Formula; Symmetry; Functional; Remark; Calculated band-gap energy [eV]
Fe14CoSi; Cmmm; r2SCAN; -; 0.00
NaErTi2O6; Pmn21; HSE06; 4f levels left out; 4.09
RbUO3; Pm-3m; r2SCAN+U; -; 2.42
K2CdGeS4; I-42m; HSE06; -; 3.73